First-principles data

Crystal	Functional	Remark	Result
MoF5/Mo(321) adsorption system	rev-vdW-DF2	some starts fell apart, so it may be short-lived	shortest adsorbate-surface Mo-Mo bond length 2.79 angstrom; smallest bond length between F of the adsorbate and Mo of the surface 2.02 angstrom; longest Mo-F bond length in the adsorbate 2.16 angstrom
Mo(HBr)NBr2 adsorbed on Mo/N-terminated β-Mo2N(001)	rev-vdW-DF2	a bond is so stretched that an adsorbate may be little more than its pieces; some starts fell apart, so it may be short-lived	shortest adsorbate-surface Mo-Mo bond length 2.71 angstrom; smallest bond length between Br of the adsorbate and Mo of the surface 2.66 angstrom; smallest bond length between N of the adsorbate and Mo of the surface 2.06 angstrom; bromine–hydrogen bond length in the adsorbate 1.52 angstrom; longest Mo-Br bond length in the adsorbate 2.62 angstrom; molybdenum–nitrogen bond length in the adsorbate 1.72 angstrom